Simulation summary

| crystal | symmetry | case | method | remark | result |
|---|---|---|---|---|---|
| diamond cubic Si | Fd-3m | Ga on Si's site next to interstitial Ni, charge 0, spin 1/2, about Cs symmetry, nucleus: Ga with 4 Si at 2.36 to 2.55 Å and 1 Ni at 2.37 Å, part of the defect, 2.37 Å from the atom with the most spin | DFT-HSE06 | the isotropic part lacks core polarization | A_iso(⁶⁹Ga) 3.29 MHz; dipolar hyperfine coupling T(⁶⁹Ga) (A∥ = A_iso + 2T) 34.4 MHz |
| monoclinic zirconium(IV) oxide | - | chlorine replacing oxygen next to interstitial hydrogen, charge -1, spin 1/2, on the O site with 3 Zr at a mean 2.09 Å, about C1 symmetry, nucleus: Zr with 6 O at 2.04 to 2.38 Å, 1 H at 2.11 Å and 1 Cl at 2.73 Å, 3.56 Å from the atom with the most spin | PBEsol on HSE06 geometries | - | net unpaired spin inside the atomic Voronoi polyhedron 0.034 electrons |
| β-gallium sesquioxide | - | interstitial silicon, in the q = +4 charge state | DFT-r2SCAN | rough, as a distortion around the defect is nearly unstable | spring constant for stretching between silicon and the closest oxygen atom 24.6 eV/Å²; radial force constant kr between Si and each of the 2nd to 4th closest neighbouring O atoms 19.6 eV/Å² |
| otherwise clean Ge(001)-2×1 | - | reaction BCl* → B* + Cl* (decomposition of an adsorbed fragment; the group's Cl moves to a surface Ge atom that is two bonds from its site) bridging the two atoms of one dimer (Ge and Ge), 2.56 nm² cell | transition-state theory on HSE06-D3(BJ)//r²SCAN+rVV10 | r2SCAN+rVV10 missed its lab check on barriers | log10(k/s⁻¹) at 300 °C 2.0; log10(k/s⁻¹) at 400 °C 3.6; log10(k/s⁻¹) at 500 °C 4.8 |
| uncoated NiAl(110) substrate | - | ordered monolayer of the carboxylic acid C12H24O2 (R-COOH → RCOO* + ½ H2, R = undecyl), coverage 4.33 molecules nm⁻², 1 per surface cell | optB88-vdW on rev-vdW-DF2 geometries | not checked against measurements; noisy by about 0.05 eV | bare-surface work function Φ0 4.92 eV |
| elementary step cyclo[CH2CH2CH2CH2CH2CH2CH2CH]* → cyclo[CH2CH2CH2CH2CH2CH2CHCH]* + H* on the Ir(100) surface | - | - | RPBE//rev-vdW-DF2 | - | intrinsic activation energy of the surface step, from the adsorbed reactant 0.31 eV |
| dangling bond on a Si atom back-bonded to two Si atoms and one Ge atom near the interface of nitrided SiO2 with Si0.75Ge0.25(110) pseudomorphically strained to Si | - | 0.9 Å into the Si0.75Ge0.25 from interface 2, total charge 0, reaction: Si• + H2 → Si-H + H | DFT-HSE06 | one path at one site in one model; this method missed its lab check | reaction energy ΔEr with non-interacting reactants and non-interacting products 1.10 eV |
| SiH2I2* dissociation into SiHI2* and H* on Si-terminated NbSi2(10-12) with 16.3 preadsorbed F atoms per nm² | - | in-plane cell area 1.53 nm² | rev-vdW-DF2 | this method missed its lab check on clean surfaces' barriers; the layer has a lower arrangement that the search missed; the surface itself rearranges; the layer rearranges into a higher form than its reference, and a lower one may exist; may include a further rebuilding of the surface; only an estimate, as no saddle converged | saddle-point energy with respect to the gaseous reactant 1.73 eV |
| bilayer GaS (parallel orientation) at sliding coordinate 0.5 (0 = AbbA BccB, 1 = AbbA CaaC) | - | strain: +4% biaxial, stacking order: bottom → top, anions: uppercase | HSE06-D3(BJ) on r²SCAN+rVV10 geometries | not checked against measurements; sensitive to the layer spacing, which this method didn't relax | relative stacking energy (AbbA BccB set to zero) 22.42 meV per unit cell |
| an O vacancy near the interface of amorphous La2O3 on amorphous HfO2 | - | 0.5 Å into the amorphous HfO2 from interface 1, at a site bonded to 2 Hf + 2 La | TASK | one site in one model; a lower structure may be missing; the same calculation in HSE06 missed its lab check | (+2/+1) charge transition level above the a-La2O3 VBM 3.18 eV |
| reaction CoCp2* → Co(Cp)* + (Cp)* on Co/Si-terminated CoSi(100) precovered with 1.9 (Cp) per nm² | - | in-plane cell area 1.56 nm² | r²SCAN+rVV10//rev-vdW-DF2 | the same calculation in rev-vdW-DF2 missed its lab check on clean surfaces' barriers; the energy of spin polarization is rev-vdW-DF2's; a lower path may have been missed; DFT didn't follow the whole path; the slab's lower magnetic state isn't used; may be off by tenths of an eV, from the treatment of spin | intrinsic activation energy of the surface step, from the adsorbed reactant 1.80 eV |
| GaEt3 adsorbed on α-cristobalite SiO2(101) with 4.9 F per nm² | - | undissociated, 0.61 molecules/nm² | rev-vdW-DF2//r²SCAN+rVV10 | not checked against measurements | E_ads (negative for stable adsorption) -0.49 eV |
| amorphous InGaO_x (In/Ga = 3/1) | - | O atom (neighbours In at 2.14 Å (which has 4 O), In at 2.15 Å (5 O), In at 2.29 Å (5 O), In at 2.37 Å (6 O)), undefected host, quenched structure no. 6, broadening width 1 eV, energies corrected to reproduce the experimental peak in ZnO | LAK with a full core hole on r²SCAN geometries | such values missed their lab check; a learned potential made the glass | O K-edge absorption onset at a cross section of 0.25 Mb 531.40 eV; O K-edge XAS intensity-weighted average energy (IWAE, 528–548 eV) 538.14 eV; energy of the 1st of 3 peaks in the oxygen K-edge X-ray absorption spectrum 532.7 eV; hν at the 2nd of 3 O K-edge absorption maxima 537.6 eV; O K-edge XANES peak position (peak 3 of 3) 542.9 eV |
| near-interfacial V_O in an amorphous Hf0.5Zr0.5O2/SiO2 bilayer, both layers amorphous | - | 1.9 Å into the amorphous Hf0.5Zr0.5O2 from interface 1, total charge +1, reaction: H in the O vacancy → the vacancy + H on a nearby anion | HSE06 + transition-state theory with a kT/h prefactor | one path at one site in one model; the products have a lower arrangement; not checked against measurements | decadic logarithm of the ZPVE-corrected rate constant of the reverse reaction in s⁻¹ at 125 °C 9.5; decadic logarithm of the ZPVE-corrected rate constant of the reverse reaction in s⁻¹ at 400 °C 11.1 |
| unmodified nickel (111) | - | ordered monolayer of the sulfonic acid C6H6O3S (R-SO3H → RSO3* + ½ H2, R = phenyl) | optB88-vdW on rev-vdW-DF2 geometries | not checked against measurements; a small difference, which magnifies errors | incremental reaction energy per added molecule (3.21 → 3.85 nm⁻², negative if exothermic) -1.5 eV; incremental reaction energy per added molecule (3.85 → 4.81 nm⁻², negative if exothermic) -1.4 eV |
| amorphous InZnO_x (In/Zn = 5/1) | - | In atom (bonded to 6 O; 3.90 Å from the defect) at interstitial H (charge -1; as H on metal; nearest metals In at 1.7 Å, In at 2.5 Å, In at 3.1 Å, In at 3.3 Å and In at 3.4 Å) | DFT-r2SCAN | not checked against measurements; a learned potential made the glass; usually not the lowest form at this charge; includes a lasting rearrangement of the glass; without the cell's charged background, about 0.2 eV higher per unit of positive charge; with the core hole its sign may differ | initial-state chemical shift of the In 1s binding energy from its mean in the defect-free film -0.14 eV; initial-state indium 1s core-electron binding energy minus that of the same atom without the defect -0.12 eV |
| (Mg, Zr) co-doped layered hexagonal GaN with 16.7% Mg and 16.7% Zr on the cation sites, layers held flat | - | epitaxially strained to the (0001) plane of the wurtzite phase at 0% biaxial strain, single Ga32Mg8Zr8N48 SQS | r²SCAN+rVV10 | the same calculation in HSE06 missed its lab check | computed energy gap (counting any defect levels) 1.78 eV |
| wurtzite AlN | P63mc | C on N's site next to a vacancy of N, charge +3, Cs symmetry, atom: the defect's C, with 4 Al as neighbours | RPBE at r²SCAN's lattice | - | highest single-atom vibrational wavenumber with all other atoms frozen 779 cm-1 |
| Si0.5Ge0.5(100), dimers OH-terminated on Si and H-terminated on Ge, alternating sides along the row | - | band of the Si-O stretch of OH bonded to Si (mixed with the bend of OH bonded to Si; motion of the slab's own bonds; the higher in wavenumber of 2 such; 2 modes per cell) at the reacting site before the step O-H* + SiMe3(NMe2) → O-SiMe3* + HNMe2, in-plane cell area of 1.2 nm² | rev-vdW-DF2 | not checked against measurements; one random arrangement of the alloy | out-of-plane IR intensity per cell 8.3 km/mol |
| P_1 on Mo(100) | - | - | r²SCAN+rVV10 | not checked against measurements; the slab's magnetism may be an artefact | adatom binding energy relative to the free atom (negative = bound) -7.013 eV |
| titanium monosilicide | Pnma, #62 | interstitial antimony | PBEsol on r²SCAN geometries | not checked against measurements; it pushes an atom of Si off its site | dissolution energy of Sb, referenced to bulk Sb 5.54 eV |
| amorphous InGaZnO_x (In/Ga/Zn molar ratio 2/3/1) | - | In atom (bonded to 6 O; 3.97 Å from the defect) at an O vacancy with one H 3.4 Å away (charge -1; as H on metal; the missing O was bonded to 2 In, 1 Ga and 1 Zn; the metals nearest to the vacant site are In at 1.5 Å, In at 1.8 Å, In at 2.6 Å, In at 2.8 Å and Ga at 3.4 Å) | HSE06 on r²SCAN geometries | such values missed their lab check, which had only other elements; a learned potential made the glass; metals trap two of the electrons, and in HSE06 such forms are almost never as stable as charge +1 | C_Q(¹¹⁵In) 246 MHz |
| 4H-SiC (P63mc) at a substitutional Be doping level of 7.6×10²⁰/cm³ (1.56% of C lattice sites) | - | periodic neutral impurity centers of 3m symmetry, pseudo-cubic site with a first shell of 4 Si, pristine r2SCAN lattice vectors, non-SOC calculation | LAK on r²SCAN geometries | not checked against measurements; another form is close in energy, and other methods may prefer it; the valence band edge is ill-defined | energy of the lowest majority-spin VBM-derived level relative to the undoped VBM -0.133 eV; share of the majority-spin VBM spectral weight carried by the lowest split level 71 %; ΔE_VBM (doped − undoped, 2nd-lowest sublevel, maj. spin) 0.618 eV; majority-spin spectral weight of the second-lowest level of the split valence band edge 26 % |
| bare Rh(111) | - | band of the bend of CH bonded to two C and Rh (the 5th highest in wavenumber of 6 such; 2 modes per cell) at the reacting site after the step RuCp2 → Ru(C5H5)* + C5H5*, 1.0 nm² cell | rev-vdW-DF2 | not checked against measurements; the product may have lower forms | out-of-plane IR intensity per cell 0.0 km/mol |